First-principles data

1. CH3CHOH adsorbed on Mo(110) precovered with 1.1 PhMe per nm², 1.75 nm² cell: r2SCAN+rVV10//rev-vdW-DF2 (remark: the same calculation in rev-vdW-DF2 missed its lab check on clean surfaces; the clean surface's cell may differ in width) E_ads − E_ads(clean surface), positive if weaker 0.09 eV
2. SiH3Cl adsorbed on Si-terminated Mo3Si(110) precovered with 8.9 Cl per nm², 1.35 nm² cell: rev-vdW-DF2 (remark: this method missed its lab check on clean surfaces; it binds differently on the clean surface) E_ads − E_ads(clean surface), positive if weaker 1.33 eV
3. SiH3CH3 adsorbed on Si-terminated C54-TiSi2(111) precovered with 5.9 I per nm², 1.36 nm² cell: rev-vdW-DF2 (remark: this method missed its lab check on clean surfaces; the layer has a lower arrangement that the search missed; it binds differently on the clean surface) E_ads − E_ads(clean surface), positive if weaker 0.09 eV
4. SiHI2 adsorbed on Si-terminated TaSi2(10-12) precovered with 9.2 Cl per nm², 1.53 nm² cell: optB88-vdW//rev-vdW-DF2 (remark: the same calculation in rev-vdW-DF2 missed its lab check on clean surfaces; the surface itself rearranges; the layer rearranges into a higher form than its reference, and a lower one may exist; an adsorbed state may be short-lived; the layer has a lower arrangement that the search missed; may include a further rebuilding of the surface; the layer is metastable) E_ads − E_ads(clean surface), positive if weaker 1.66 eV
5. SiH3Cl adsorbed on Si-terminated IrSi(011) (axes b < a < c) precovered with 4.4 PF3 per nm², 1.57 nm² cell: rev-vdW-DF2 (remark: this method missed its lab check on clean surfaces; an adsorbed state may be short-lived) E_ads − E_ads(clean surface), positive if weaker 0.12 eV
6. SiH3SiH2 adsorbed on the Si-terminated NbSi2(10-12) surface precovered with 13.7 Si atoms/nm², 1.53 nm² cell: r2SCAN+rVV10//rev-vdW-DF2 (remark: the same calculation in rev-vdW-DF2 missed its lab check on clean surfaces; an adsorbed state may be short-lived; the layer has a lower arrangement that the search missed; the clean surface was searched harder than the layer) E_ads − E_ads(clean surface), positive if weaker 0.67 eV
7. CH2OH adsorbed on Ir(111) precovered with 2.5 Me-amd per nm², 1.61 nm² cell, Me-amd: N,N'-dimethylacetamidinate: rev-vdW-DF2 (remark: this method missed its lab check on clean surfaces; the clean surface's cell may differ in width) E_ads − E_ads(clean surface), positive if weaker 0.17 eV
8. Ni(CH2CHCH2)2* on Al/Ni-terminated NiAl(110) precovered with 5.3 C2H5/nm², 0.94 nm² cell: r2SCAN+rVV10//rev-vdW-DF2 (remark: the same calculation in rev-vdW-DF2 missed its lab check on clean surfaces; the layer has a lower arrangement that the search missed; it binds differently on the clean surface) E_ads − E_ads(clean surface), positive if weaker 0.48 eV
9. Al(CH3)2Cl adsorbed on Al/Sc-terminated Al3Sc(111) precovered with 2.5 (MeCp) per nm², 2.03 nm² cell: r2SCAN+rVV10//rev-vdW-DF2 (remark: the same calculation in rev-vdW-DF2 missed its lab check on clean surfaces; the surface itself rearranges; the layer rearranges into a higher form than its reference, and a lower one may exist; an adsorbed state may be short-lived; may include a further rebuilding of the surface; the clean surface's cell may differ in width) E_ads − E_ads(clean surface), positive if weaker 0.45 eV
10. SiH4 adsorbed on Si-terminated MnP-type RhSi(011) (axes b < a < c) precovered with 4.4 CH2CHCH2 per nm², 1.58 nm² cell: optB88-vdW//rev-vdW-DF2 (remark: the same calculation in rev-vdW-DF2 missed its lab check on clean surfaces; it binds differently on the clean surface) E_ads − E_ads(clean surface), positive if weaker 0.05 eV
11. SiCl4 on Co/Si-terminated CoSi(100) with preadsorbed acac (2.6 nm⁻²), 1.56 nm² cell, acac: acetylacetonate: RPBE//rev-vdW-DF2 (remark: the same calculation in rev-vdW-DF2 missed its lab check on clean surfaces; the clean surface's cell may differ in width; it binds differently on the clean surface) E_ads − E_ads(clean surface), positive if weaker -0.08 eV
12. SiHCl3 adsorbed on Si-terminated CoSi2(111) precovered with 2.7 Me-amd per nm², 1.49 nm² cell, Me-amd: N,N'-dimethylacetamidinate: RPBE//rev-vdW-DF2 (remark: the same calculation in rev-vdW-DF2 missed its lab check on clean surfaces; the layer has a lower arrangement that the search missed; the clean surface's cell may differ in width) E_ads − E_ads(clean surface), positive if weaker 0.21 eV